Calculated properties

According to r²SCAN+SOC, the (100) surface of ZrCuGeAs (space group P4/nmm) (5.5 Å film) has a DOS near E_F (about ±0.2 eV) of 0.683 states/eV per atom. At the DFT (LDA) level, the (110) face of Nb2VAu (space group P4/mmm) (film thickness 11.4 Å) (remark: doubtful) shows a DOS near E_F (about ±0.2 eV) of 0.937 states/eV per atom.